According to PET-OMAD-S (machine-learned potential), AlInY$_2$ in Amm2, orthorhombic (remark: without LO-TO splitting) has a highest-frequency Γ mode without LO–TO splitting of 277 1/cm. At the GGA-PBEsol level, ZnHgCd$_2$Se$_3$S in Pmm2, orthorhombic (-2.4% biaxial strain in the (001) plane) (remark: without LO-TO splitting) shows a highest-frequency Γ mode without LO–TO splitting of 274 1/cm. At the PET-OMAD-S (machine-learned potential) level, Sc$_2$Te$_3$ in R$\bar{3}$c, rhombohedral (remark: without LO-TO splitting) shows a highest-frequency Γ mode without LO–TO splitting of 264 1/cm. According to GGA-PBEsol, BiCaLi in P6$_3$mc, hexagonal (remark: without LO-TO splitting) has a highest-frequency Γ mode without LO–TO splitting of 291 1/cm.